Compound & Space group & System & Theory & Remark & Result & experiment \\
\hline
unpassivated (100) surface of germanium with p(2×2)-ordered asymmetric dimers & - & etch step COF2(g) → COF (on 1 Ge) + F (on 1 Ge) (COF2 breaking its C-F bond), in-plane cell area of 1.28 nm² & rev-vdW-DF2//r²SCAN+rVV10 & not checked against measurements & intrinsic activation barrier (referenced to the adsorbed reactants) 0.21 eV; transition-state energy relative to the separated reactants -0.23 eV; E$_a$ (reverse) 1.47 eV; ΔE‡_overall (maximum of E$_j$ − E$_i$ with state j after state i) 0.21 eV & - \\
gaseous NbO2F⁻ & - & doublet, anion of: fluorodioxoniobium & ωB97X-D3(BJ) & - & harmonic vibrational frequency of mode 1 of 6 (ascending order) 144 cm⁻¹; harmonic vibrational frequency of mode 2 of 6 (ascending order) 206 cm⁻¹; harmonic vibrational frequency of mode 3 of 6 (ascending order) 303 cm⁻¹; harmonic vibrational frequency of mode 4 of 6 (ascending order) 577 cm⁻¹; harmonic vibrational frequency of mode 5 of 6 (ascending order) 911 cm⁻¹; harmonic vibrational frequency of mode 6 of 6 (ascending order) 963 cm⁻¹ & - \\
hydroxylated wurtzite ZnO(0001) (5.6 bridging OH/nm²) & - & band of the Zn-O stretch of O bonded to Mo and Zn (mixed with the skeletal bend at Mo bonded to Cl and four O; one mode per cell) at the reacting site after the step O-H* + MoO2Cl2 → O-MoO2Cl* + HCl, simulation cell of 1.1 nm² & r²SCAN+rVV10 & not checked against measurements; the slab has an unscreened polarization field; the product may have lower forms & IR intensity per cell with the field normal to the surface 14 km/mol & - \\
the reaction 3 [Al(N(CH3)2)3]2(g) + 4 Ti(CH3)Cl3(g) → TiAl2(s) + 4 Al(N(CH3)2)2(CH3)(g) + 3 TiCl4(g) + 10 CH3NCH2(g) + 5 H2(g) & - & - & ωB97M-V with measured sublimation enthalpies and rev-vdW-DF2's formation energy of the solid & this method missed its lab check & reaction enthalpy at 298 K 18.63 eV & - \\
substrate-free HfO$_2$ film with a thickness of 6 cation layers, cut parallel to the (001) plane of the polar Pca21 crystal & - & polar axis c, 1×2 cell, with 2 × (OH⁻ added on the positive face and H⁺ added on the negative face), doped with 1 La for Hf and 1 interstitial H per 52 Å² cell, dopants in the outermost cation layer at the polarization's negative face & one-shot HSE06 on r²SCAN+rVV10 orbitals and geometries & the same calculation in r2SCAN+rVV10 missed its lab check & E$_{seg}$(La) relative to mid-slab sites (negative if the segregated site is preferred) -2.273 eV per La & - \\
hydroxylated monoclinic HfO2(-111), with 2.3 terminal OH and 2.3 bridging OH per nm² & - & C atom (in C12H15HfO; bonded to H, 2 C and Hf; one of 8 alike) of the adsorbed product of the step O-Hf(MeCp)2(OMe)* + H2O → O-Hf(MeCp)2(OH)* + MeOH (earlier: Hf(MeCp)2Me(OMe) binds at O-H and loses Me as CH4), coverage 0.76 per nm² & PBEsol ΔSCF on r²SCAN+rVV10 geometries & its lab check passed, but had no case like this; the product may have lower forms & C 1s BE (vs. E$_{vac}$ of the adsorbate-free surface, one-point calibration to experiment) 289.75 eV & - \\
trigonal YOF & - & nitrogen interstitial (N$_\text{i}$), each chemical potential set to the energy per atom of the pure element & r²SCAN with HSE06 band edges & a lower state may be missing; not checked against measurements & formation energy ΔE$_f$ with the Fermi level at the center of the bandgap 4.24 eV; favoured charge state with the Fermi energy at the middle of the band gap -1 e & - \\
CH3C adsorbed on Co/Si-terminated CoSi2(110) & - & - & RPBE//rev-vdW-DF2 & the same calculation in rev-vdW-DF2 missed its lab check & formation energy ΔE$_f$ with respect to gaseous CH$_4$ and H$_2$ 2.20 eV & - \\
Al3Hf & I4/mmm & interstitial Cl, D022 structure & r²SCAN & not checked against measurements; a host atom left its site as it relaxed; may not be converged with the cell's size & formation energy relative to the most stable Cl site in the extreme Al-rich limit, where a native defect has zero formation energy 1.57 eV; formation energy relative to the most stable Cl site in the extreme Hf-rich limit, where a native defect has zero formation energy 1.91 eV; E$_f$ − E$_f$,min for Cl sites at mid-range chemical potentials 1.50 eV & - \\
non-crystalline InGaZnO$_4$ formed by cooling at 3 kelvin per picosecond & - & H atom (of a hydroxyl; nearest O at 0.997 and 1.60 Å; its O has Zn at 1.88 Å (which has 4 O), In at 2.20 Å (6 O)) at an O vacancy holding two H (charge +2; as one H on metal and a hydroxyl; the missing O was bonded to 1 In, 1 Ga and 2 Zn; nearest metals Ga at 1.9 Å, Zn at 2.1 Å, Zn at 2.5 Å, In at 2.6 Å and Ga at 3.5 Å) & LAK on r²SCAN geometries & such values missed their lab check, which had only other elements; a learned potential made the glass; includes a lasting rearrangement of the glass & ²H quadrupole coupling constant C_Q 0.193 MHz; asymmetry parameter η of the electric field gradient tensor 0.05 & - \\
bare Co(0001) & - & reaction [C4H7O]* + HfCl4 → Cl* + [C4H7O]HfCl3* at a full inhibitor layer of butanal (bound by butanal → C4H7O* + ½ H2; 6.1 per nm²), less one molecule per cell,, 1.47 nm² cell & optB88-vdW//r²SCAN+rVV10 & not checked against measurements; the reference layer relaxed to a lower form; the top may be a constrained point on the way into the layer & transition-state energy relative to the separated reactants 0.47 eV & - \\
bond-breaking step that turns adsorbed CH$_3$CHCHC(CH$_3$)O into adsorbed CH$_3$CCHC(CH$_3$)O plus hydrogen adatom on Al/Ir-terminated IrAl(110) & - & - & RPBE//rev-vdW-DF2 & - & E$_a$ from the adsorbed reactant 0.88 eV; transition-state level on the energy profile, with the gas-phase reactant as zero 0.49 eV & - \\
gaseous Mo(OMe)3⁻ & - & triplet, anion of: trimethoxomolybdenum & ωB97X-D3(BJ) & - & zero-point energy 3.339 eV & - \\
amorphous-phase In$_2$O$_3$ & - & O atom (bonded to 4 In; 3.52 Å from the defect) at interstitial H (charge -1; as a hydroxyl; nearest metals In at 2.6 Å, In at 2.7 Å, In at 2.8 Å, In at 2.9 Å and In at 2.9 Å) & LAK on r²SCAN geometries & such values missed their lab check; a learned potential made the glass; it may ionize in a larger cell; metals trap two of the electrons, and in HSE06 such forms are almost never as stable as charge +1; includes a lasting rearrangement of the glass & oxygen-17 quadrupolar coupling C_Q -2.92 MHz & - \\
surface step MoOCl$_4$* + Zn* → MoOCl$_3$* + ZnCl* on the (110) face of molybdenum & - & - & RPBE//rev-vdW-DF2 & only an estimate, as no saddle converged & E$_a$ relative to separately adsorbed reactants 0.16 eV & - \\
vitreous HfSiO$_4$ & - & reaction Si-O + H2O → Si-OH + H-O of one molecule with one Si-O bond, one site picked for a low-lying product, d(Si–O) = 1.68 Å, ∠Si–O–Si = 130°, attacked Si bound to 4 O, leaving O to 2 Si & PBE0-D3(BJ) on r²SCAN+rVV10 geometries & not checked against measurements; a learned potential made the glass; other bonds change too; the search is unsure in glasses with a metal & energy of the molecular precursor state relative to the gas-phase molecule plus the empty glass -1.12 eV & - \\
CCC adsorbed on Si-terminated C54-TiSi2(111) & - & - & rev-vdW-DF2 & this method missed its lab check; the surface itself rearranges & formation energy ΔE$_f$ with respect to gaseous CH$_4$ and H$_2$ 4.91 eV & - \\
amorphous In-Ga oxide (In:Ga = 3:1) & - & O atom (bonded to 4 In; 3.56 Å from the defect) at interstitial H (charge +1; as a hydroxyl; nearest metals In at 2.6 Å, In at 2.7 Å, In at 2.8 Å, Ga at 2.9 Å and In at 3.5 Å) & r²SCAN & such values missed their lab check; a learned potential made the glass & oxygen-17 quadrupolar coupling C_Q 2.88 MHz; asymmetry parameter η of the electric field gradient tensor 0.40 & - \\
AlCl2* on Al/Ni-terminated NiAl(110) & - & - & rev-vdW-DF2 & - & nearest surface Ni distance from adsorbate Al 2.43 Å; nearest-neighbour distance from adsorbate Al to surface Al 2.82 Å; nearest surface Al distance from adsorbate Cl 2.63 Å; length of the longest Al-Cl bond within the adsorbed species 2.22 Å & - \\
surface reaction RhH(PF$_3$)$_4$_ads → RhH(PF$_3$)$_3$_ads + PF$_3$_ads on Rh(111) with a P precoverage of 5.1 × 10¹⁴ atoms/cm² & - & A = 1.57 nm² & harmonic transition-state theory on RPBE//rev-vdW-DF2 & the reactant is unbound in this method, so this means little & log10 k$_f$(200 °C) in s⁻¹ 1.2; log10 k$_f$(300 °C) in s⁻¹ 3.4; log10 k$_f$(400 °C) in s⁻¹ 4.9 & - \\
Ru(0001) (clean surface) & - & reaction [C4H9S]* + SiH3(NiPr2) → NiPr2* + [C4H9S]SiH3 (SiH3(NiPr2) = (diisopropylamino)silane) at a full inhibitor layer of butanethiol (bound by BuSH → C4H9S* + ½ H2; 5.7 per nm²), less one molecule per cell,, 1.57 nm² slab cell, gas phase at 10 Pa & transition-state theory on r²SCAN+rVV10 & not checked against measurements; from a constrained structure, not a true saddle; with estimated vibrations & log10 of the forward prefactor in s⁻¹ at 250 °C, with the adsorbed state as the initial state 12.7; log10 of the rate constant from the adsorbed state in s⁻¹ at 250 °C -20.6 & - \\
gaseous CoBr(CO)3 & - & name: bromotricarbonylcobalt & B2GP-PLYP-D3(BJ)//ωB97X-D3(BJ) & not checked against measurements; a ground state's spin is unsure & ionisation energy (vertical) 9.48 eV; adiabatic IE 8.93 eV & - \\
gaseous NF3 & - & name: nitrogen trifluoride & PBE0-D3(BJ)//ωB97X-D3(BJ) & not checked against measurements & adiabatic IE 12.21 eV; adiabatic electron affinity with substantial bond lengthening in the anion 1.33 eV; VDE (pronounced bond lengthening in the anion) 3.36 eV & - \\
In-Ta co-doped m-HfO$_2$ (P21/c), 6.25 cat% In and 6.25 cat% Ta & - & cell and ions relaxed to zero stress, single Hf$_{28}$In$_2$Ta$_2$O$_{64}$ SQS cell & r²SCAN+rVV10 & not checked against measurements & orientationally averaged ε$_∞$ 4.63 & - \\
hydroxylated monoclinic ZrO$_2$($\bar{1}$11) facet bearing 4.5 bridging OH groups per square nanometer & - & MoO2Br2 adsorbed, supercell area of 1.33 nm² & transition-state theory on HSE06-D3(BJ)//r²SCAN+rVV10 & not checked against measurements; includes a rearrangement of the surface; the adsorbed molecule has a nearly broken bond & Arrhenius activation energy E$_a$,des for desorption of the intact molecule, T = 250 °C 2.85 eV; lg(k$_{des}$/s⁻¹), molecular desorption, T = 150 °C -15.8; lg(k$_{des}$/s⁻¹), molecular desorption, T = 250 °C -9.3; lg(k$_{des}$/s⁻¹), molecular desorption, T = 350 °C -4.9; lg(k$_{des}$/s⁻¹), molecular desorption, T = 450 °C -1.8 & - \\
amorphous Ga-Zn oxide (Ga:Zn = 1:2) & - & Ga atom (neighbours O at 1.86, 1.87, 1.96 and 2.23 Å; nearest metal Zn at 2.87 Å; 1.9 Å from the defect) with the most spin in its sphere at an O vacancy (charge +1; the missing O was bonded to 2 Ga and 1 Zn; nearest metals Zn at 1.8 Å, Ga at 1.9 Å, Ga at 2.3 Å, Zn at 2.8 Å and Ga at 3.4 Å) & r²SCAN & not checked against measurements; a learned potential made the glass; it may ionize in a larger cell; this method's Ga and In couplings were 30 to 70% too small in two measured radicals; the isotropic part lacks core polarization; this form is never the stable one in HSE06 & ⁶⁹Ga isotropic hyperfine coupling constant 1427 MHz; principal hyperfine parameter A$_{ii}$(⁶⁹Ga), smallest by absolute value 1377 MHz; principal value of A(⁶⁹Ga) with the second-largest magnitude 1382 MHz; ⁶⁹Ga hyperfine tensor eigenvalue of greatest magnitude 1523 MHz & - \\
anatase TiO$_2$ & I4$_1$/amd, no. 141 & aluminum substituting for titanium (AlTi), charge 0, spin 1/2, about Cs symmetry, nucleus: Ti with 6 O at 1.84 to 2.07 Å, 2.07 Å from the atom with the most spin & r²SCAN on HSE06 geometries & a lower, rearranged state exists; in a test radical the isotropic part was over 25% off the all-electron value & ⁴⁷Ti Fermi contact term a$_{iso}$ 4.92 MHz; ⁴⁷Ti anisotropic hyperfine coupling b (A∥ = a + 2b) -0.24 MHz & - \\
interstitial H in non-crystalline In-Ga oxide of metal ratio In:Ga = 2:1 & - & in charge state +1, bonded as H–O(In)2 with O–In distances 2.13, 2.14 Å, next O 1.99 Å from H & r²SCAN & a learned potential made the glass; this method's wavenumbers just missed their lab check & harmonic wavenumber of the O–H stretching mode 3520 cm⁻¹; d(O–H) 0.977 Å; net atomic charge of H from Bader analysis 0.61 e & - \\
(110)-oriented tetragonal TaAl$_3$ surface & I4/mmm, no. 139 & outer planes as cut: AlTa/Al2/AlTa/Al2 at depths of 0.0/1.4/2.7/4.1 Å, axes: 3.8 × 3.8 × 8.6 Å & rev-vdW-DF2 & not checked against measurements & work function φ 4.49 eV & TaAl3 (phase not stated): work function 3 eV (1500 K, approximate) \\
gaseous AlMe(NMe3) & - & name: methyl(trimethylamine)aluminium & B2GP-PLYP-D3(BJ)//ωB97X-D3(BJ) & not checked against measurements & ionisation energy (vertical) 6.22 eV; adiabatic IE 5.85 eV & - \\
the gas-phase reaction GeH3Cl → GeH2 + HCl & - & - & transition-state theory on r²SCAN-D4//PBE0-D3(BJ) & not checked against measurements; the saddle lies below the separated products & log10 of the high-pressure-limit unimolecular rate constant k∞ in s⁻¹ at 200 °C -9.1; log10 of the high-pressure-limit unimolecular rate constant k∞ in s⁻¹ at 300 °C -5.0; log10 of the high-pressure-limit unimolecular rate constant k∞ in s⁻¹ at 400 °C -2.1 & - \\
α-Al2O3 & R-3c & C on Al's site next to C on O's site, charge -1, C1 symmetry, local vibrational mode: the 2nd highest of 3 & r²SCAN & its lab check passed, but had no case like this & harmonic vibrational frequency shift on substituting ¹³C for both ¹²C atoms of the defect -23.8 cm⁻¹ & - \\